DFT results

Formula & Case & Method & Remark & Result \\
\hline
loss of H⁺ from [Fe(OH)$_{3}$(H$_{2}$O)]⁻ to give [Fe(OH)$_{4}$]²⁻ in aqueous solution & - & PBE0-D3(BJ)/SMD//B3LYP-D4 with no outer waters and a literature proton hydration energy & the same calculation in ωB97M-V/SMD missed its lab check; the method's mean absolute error on like measurements is 4.1 log units & −log K$_{a}$ at 25 °C 18.6 \\
loss of H⁺ from the neutral complex [GaF$_{3}$(H$_{2}$O)$_{3}$] to give [GaF$_{3}$(OH)(H$_{2}$O)$_{2}$]⁻ in water & - & ωB97M-V/SMD//B3LYP-D4 with no outer waters and a literature proton hydration energy & this method missed its lab check; the method's mean absolute error on like measurements is 4.1 log units & −log K$_{a}$ at 25 °C 6.0; standard free energy of reaction (ΔG°_r, 25 °C) 34.0 kJ/mol \\
the aqueous equilibrium [CeF2(H2O)6]⁺ ⇌ [CeF2(OH)(H2O)3] + 2 H2O + H⁺ & - & r2SCAN-D4/SMD//B3LYP-D4 with 12 explicit outer waters & the same calculation in ωB97M-V/SMD missed its lab check; the method's mean absolute error on like measurements is 2.6 log units; Ce's f orbital was held fixed, which can move it by several kJ/mol & −log K$_{a}$ at 25 °C 12.1 \\
aqueous equilibrium C2H10N2²⁺ ⇌ C2H9N2⁺ + H⁺ & ligand, in any protonation state: ethylenediamine & LC-ωPBE-D3(BJ)/SMD//B3LYP-D4 with no outer waters and a literature proton hydration energy & the same calculation in ωB97M-V/SMD missed its lab check; the method's mean absolute error on like measurements is 3.8 log units & −log K$_{a}$ at 25 °C 6.0 \\
the aqueous equilibrium [VOF2(OH)(H2O)2] ⇌ [VO2F2]⁻ + 2 H2O + H⁺ & - & r2SCAN-D4/SMD//B3LYP-D4 with no outer waters and a literature proton hydration energy & the same calculation in ωB97M-V/SMD missed its lab check; the method's mean absolute error on like measurements is 4.0 log units & −log K$_{a}$ at 25 °C -3.2 \\
H⁺ release from [In(NH$_{3}$)(H$_{2}$O)$_{5}$]³⁺ to form [In(NH$_{3}$)(OH)(H$_{2}$O)$_{4}$]²⁺ in aqueous solution & - & ωB97M-V/SMD//B3LYP-D4 with no outer waters and a literature proton hydration energy & this method missed its lab check; the method's mean absolute error on like measurements is 4.1 log units & −log K$_{a}$ at 25 °C -0.9; standard free energy of reaction (ΔG°_r, 25 °C) -5.1 kJ/mol \\
H⁺ release from [Ni(H$_{2}$O)$_{6}$]³⁺ to form [Ni(OH)(H$_{2}$O)$_{5}$]²⁺ in aqueous solution & - & PBE0-D3(BJ)/SMD//B3LYP-D4 with no outer waters and a literature proton hydration energy & the same calculation in ωB97M-V/SMD missed its lab check; the method's mean absolute error on like measurements is 4.1 log units; a ligand is largely a radical, so the oxidation state is only formal & −log K$_{a}$ at 25 °C -17.1 \\
loss of H⁺ from [Ni(C$_{2}$H$_{5}$O$_{7}$P$_{2}$)(H$_{2}$O)$_{4}$]⁻ to give [Ni(C$_{2}$H$_{4}$O$_{7}$P$_{2}$)(H$_{2}$O)$_{4}$]²⁻ in aqueous solution & ligand, in any protonation state: 1-hydroxyethane-1,1-diphosphonate & PBE0-D3(BJ)/SMD//B3LYP-D4 with 12 explicit outer waters & the same calculation in ωB97M-V/SMD missed its lab check; the method's mean absolute error on like measurements is 2.2 log units & −log K$_{a}$ at 25 °C 8.9 \\